## O diffusion along the coincidence interface of Mo(110) with Ta-terminated WC-type TaN(0001), 15:14 lattice match, 0.4° rotation, strains of 1.4% and -0.7% in TaN
PBEsol results
remark: the same calculation in r2SCAN missed its lab check; an idealized interface
relative energy of substitutional O, referenced to the most stable O state there: 1.51 eV
energy of O in the interstitial position above its ground-state configuration there: 0.00 eV